Simulation summary

- Mg₇AuC₁₂ [Cm], far pair: HSE (remark: doubtful: it includes the strain energy of another functional's geometry) defect–defect interaction energy (negative if attractive) -1.014 eV
- ZrTi2NiSi4 [Pm], neutral Zr vacancy, 32-atom cell: HISS+SOC density of states within about 0.4 eV of the Fermi energy 0.384 states/eV per atom
- Mg₂ScTi₃S₈ [R-3m]: r²SCAN+SOC (remark: doubtful: the average over energy may be far from the value at the Fermi level itself, and can even change the other way) density of states within about 0.4 eV of the Fermi energy 0.658 states/eV per atom
- BaSrMn2F12 [R-3m]: DFT-LDA highest spin moment of any atom 2.651 μ_B, magnetocrystalline anisotropy energy (positive for an easy axis) -0.012 meV atom⁻¹, MCA energy density (+ easy axis, − easy plane) -0.144 MJ/m³, orbital moment of the most magnetic element -0.014 μ_B
- Rh₄Pd₃PtO₈ [R-3m]: MACE-MPA-0 (machine-learned potential) cell volume per atom 12.6 Å³/atom
- gamma-Nb4N3 [I4/mmm], Ce substituting for Nb (4-fold site), 25% Ce: r²SCAN+SOC density of states within about 0.4 eV of the Fermi energy 0.797 states/eV per atom
- Na₂SrO₂ [P-3m1], La-on-Sr substitution (La_Sr), 1 in 6: r²SCAN energy of substitution 0.31 eV
- ordered GaSe₀.₅S₀.₅ [Pm], freestanding sheet, 2 layers: HSE12s calculated minimum direct band gap 2.620 eV, mh* (harmonic average over directions) 4.039 m_0